Calculated properties

| formula | space group | system | theory | remark | result |
|---|---|---|---|---|---|
| In2AlGa5Te4S4 | Cm | - | LC-ωPBE+SOC | doubtful: it includes the strain energy of another functional's geometry | formation energy referenced to the P3m1 phases of InGa3Te2S2 and InAl3Te2S2 -12.61 meV atom⁻¹ |
| GaAl4As2Sb3 | Cm | - | MACE-MPA-0 (machine-learned potential) | - | heat of formation -0.26 eV/atom |
| Nb2Ru | P-3m1 | (11-20) surface, 6.7 Å film | vdW-DF2 | doubtful: it includes the strain energy of another functional's geometry | specific surface energy 1.99 J m-2 |
| Sr2Pt3Zn6 | P-62m | (10-10) surface, 20.0 Å film | hybrid DFT (HSE06) | - | work function 3.24 eV |
| CaHg | - | (110) film, about 10 Å thick, with Cd for the outermost Hg | PBEsol+D3 | - | work function 3.30 eV |
| orthorhombic La4Pt3Au | Pmm2 | Au_{i}^{0} defect, vs. pure elements, 32 atoms/cell | hybrid DFT (HSE06) | doubtful: it includes the strain energy of another functional's geometry | ΔE_f 0.97 eV |
| In3Al3P5As | P1 | Pb substituting for In (site 2 of 3), 1 in 6 | PET-OMat-S (machine-learned potential) | - | energy of substitution 1.26 eV |
| post-titanite CaGe2O5 | - | Ag_{Ca} defect, site fraction 1/4 | MGGAC | - | net μ_spin per cell 0.979 μ_B; largest local spin magnetic moment μ_spin 0.534 μ_B |
| Nb2Pd9Zn | P4/mmm | neutral Pd vacancy (site 2 of 4), 24-atom cell, from the pure elements | DFT-PBEsol | - | ΔE_f 2.41 eV |
| rhombohedral KScSeTe (11-20) surface | R3m | 4.1 Å thick | HSE03 | - | calculated electronic band gap 2.75 eV |
| monoclinic CaSn2Se3 (010) surface | C2/m | 19.0 Å thick | HISS | - | calculated electronic band gap 0.82 eV |
| Ge7Si | P1 | Mn substituting for Si, 1 in 4 | DFT (LDA) | - | net μ_spin per cell 3.072 μ_B; largest local spin magnetic moment μ_spin 3.811 μ_B |